α-cristobalite SiO2(101) with 4.9 single silanols per nm², band of the Si-O stretch of O bonded to Mo and Si (one mode per cell) at the reacting site after the step O-H* + Mo(NtBu)2(NMe2)2 → O-Mo(NtBu)2(NMe2)* + HNMe2, 1.6 nm² cell | PBEsol (remark: not checked against measurements; the product may have lower forms) | infrared intensity (per cell, field normal to the surface): 310 km/mol
H:Si(001)-2×1, band of the rock of SiH2 bonded to two Si (the lower in wavenumber of 2 such; one mode per cell) at the reacting site before the step H* + H* → H2(g) (with one atom from each of two neighbouring top atoms that aren't dimerised (SiH-H and SiH-H); each site atom also has an outer H), 2.4 nm² supercell | rev-vdW-DF2 (remark: not checked against measurements; less sure, as it couples to atoms that were held) | infrared intensity (per cell, field normal to the surface): 0.0 km/mol